Computed values

* (21-30)-oriented hexagonal LaTaSi3 surface (P63/mmc, #194): r2SCAN surface energy 1.5 J/m2
* (10-13)-oriented trigonal LiScTe2 surface (P-3m1, #164): r2SCAN surface energy 0.4 J/m2
* (11-21)-oriented hexagonal Nb2AlB6 surface (P6/mmm, #191): r2SCAN surface energy 1.8 J/m2
* SnSb4Se7 (P-3m1), (10-10) surface: r²SCAN+rVV10 (remark: perhaps lowered by a distortion) surface energy 0.3 J/m2
* (101)-oriented orthorhombic VCoSi surface (Pnma, #62): r2SCAN surface energy 2.7 J/m2
* (100)-oriented orthorhombic MgFeIr surface (Imma, #74): r2SCAN surface energy 1.8 J/m2
* Sr4CaO5 (I4/m), (001) surface: r2SCAN surface energy 0.6 J/m2
* (21-30)-oriented hexagonal Sc6ZnTe2 surface (P-62m, #189): r²SCAN+rVV10 surface energy 1.2 J/m2
* (101)-oriented tetragonal LiCuAl2Te4 surface (I-4, #82): r2SCAN surface energy 0.4 J/m2
* (103)-oriented tetragonal CsCu4S3 surface (P4/mmm, #123): r2SCAN (remark: perhaps lowered by a distortion) surface energy 0.3 J/m2
* alpha-Ce (Fm-3m), (110) surface: r2SCAN surface energy 1.2 J/m2
* TiIrZn (P63/mmc), (21-31) surface: r2SCAN surface energy 1.9 J/m2
* In2(CN2)3 (R-3c), (11-20) surface: r2SCAN surface energy 0.6 J/m2
* Ca5Si2N6 (C2/m), (11-3) surface: r2SCAN surface energy 1.2 J/m2
* (110)-oriented cubic Ca4Ta6O19 surface (I23, #197): r2SCAN surface energy 1.0 J/m2
* (20-1)-oriented monoclinic Ta11RuSi24 surface (C2, #5): PBEsol surface energy 2.3 J/m2
* (312)-oriented tetragonal CdZn15Be16Te32 surface (I-4m2, #119): r2SCAN (remark: may be polar) surface energy 0.6 J/m2
* (100)-oriented brannerite-type ZnV2O6 surface: r²SCAN+rVV10 surface energy 0.9 J/m2
* (100)-oriented defect chalcopyrite CdGa2S4 surface: r2SCAN surface energy 0.6 J/m2
* SrLaAl (P63/mmc), (10-12) surface: r2SCAN surface energy 0.7 J/m2
* MgTeO4 (P2/c), (11-1) surface: r2SCAN surface energy 1.0 J/m2
* Rb2CdSiSe4 (I-42m), (110) surface: r2SCAN (remark: may be polar) surface energy 0.9 J/m2
* (100)-oriented orthorhombic HfAu3 surface (Pmmn, #59): r²SCAN+rVV10 surface energy 1.7 J/m2
* (130)-oriented orthorhombic Ti2Ge3Si surface (C2221, #20): r2SCAN surface energy 1.4 J/m2